Computed values

When an O atom (neighbours Zn at 1.90 Å (which has 4 O), In at 2.08 Å (5 O), In at 2.10 Å (6 O)) in amorphous In-Ga-Zn oxide (In:Ga:Zn = 3:2:1) (defect-free, quenched sample 6) is calculated with LAK ΔSCF on r²SCAN geometries (remark: not checked against measurements; a learned potential made the glass), the O 1s XPS binding energy shift vs. the mean over O atoms in the defect-free film is -0.92 eV.